Calculated properties

At the r²SCAN+rVV10 level, α-In₂Se₃-like monolayer Ga₂S₃ (+1% in-plane biaxial strain, coherent polarization reversal, lattice parameters held fixed) (remark: not checked against measurements) shows a switching barrier of 72.99 meV per 5-atom cell. At the DFT-LDA level, α-In₂Se₃-like monolayer In₂S₃ (+1% in-plane biaxial strain, coherent polarization reversal, lattice parameters held fixed) (remark: not checked against measurements) shows a switching barrier of 35.21 meV per 5-atom cell.